r2SCAN predicts that an O atom (bonded to 2 In and 1 Ga; 3.25 Å from the defect) at an O vacancy (charge +2; the missing O was bonded to 3 In and 1 Ga; nearest metals In at 2.2 Å, In at 2.3 Å, Ga at 2.3 Å, In at 2.7 Å and In at 3.4 Å) in amorphous InGaZnO4 (cooled at 270 K/ps) (remark: such values missed their lab check; a learned potential made the glass; the structure isn't a minimum in HSE06; the sign means little, as η is near 1) has a ¹⁷O NMR quadrupolar coupling parameter C_Q of 3.73 MHz and a quadrupolar asymmetry parameter ηQ of 0.91.